Computed values

compound, space group, functional, atomic volume [Å^3/atom]
Dy5Si3B, P63/mcm, r2SCAN, 22.2
monoclinic Hf5ZrC6, #12, r2SCAN, 12.6
tetragonal LaFe9Al4, #140, r2SCAN, 14.5
trigonal Y2Ir12Si7, #147, r2SCAN, 15.0
tetragonal Ti2AlSn, #119, r2SCAN, 17.7
RhPt3Si4, Pm, r2SCAN, 14.7
cubic HoCu4Au, #216, r2SCAN, 14.5
monoclinic Cu2ZrSe2S, #12, r2SCAN, 20.5
tetragonal Pd6AgGe, #123, r2SCAN, 15.1
triclinic CdV2O2F8, #2, r2SCAN+rVV10, 12.5
cubic Fr2DyAgCl6, #225, r2SCAN+rVV10, 30.3
rhombohedral Cs2MgPd3F12, #166, r2SCAN, 16.8
Pd3Au4Zn2, C2/m, r2SCAN, 16.4
orthorhombic LiBaMoN3, #63, r2SCAN, 13.9
orthorhombic Cs2Ag2VTe4, #21, r2SCAN+rVV10, 35.0
orthorhombic Mn4Co3Ru, #47, r2SCAN, 12.0
tetragonal BaMg2AgGa, #107, r2SCAN, 26.3
CrNi12Si3, P4/mmm, r2SCAN, 10.5
EuHI, P4/nmm, r2SCAN+rVV10, 24.6
tetragonal Sc4RhZn3, #123, r2SCAN, 18.0
SrPd2AlSn, P4/nmm, r2SCAN, 21.7
tetragonal MnPaNSe2, #129, r2SCAN, 19.4
orthorhombic CsLiNpTe3, #63, r2SCAN+rVV10, 35.8
CaPd4In, F-43m, r2SCAN, 18.0
rhombohedral KCmS2, #166, r2SCAN+rVV10, 26.6
tetragonal MnRhSnO6, #102, r2SCAN+U, 10.6
tetragonal La2MgAg4In3, #115, r2SCAN, 24.4
rhombohedral CaSeO3·6H2O, #146, r2SCAN+rVV10, 9.5
orthorhombic Nb2SiS10, #18, r2SCAN+rVV10, 24.6
Pu2F5, Ibam, r2SCAN, 13.6
orthorhombic Nb2AuN, #63, r2SCAN, 14.3
rhombohedral Li3Sc3GeS8, #166, r2SCAN, 18.8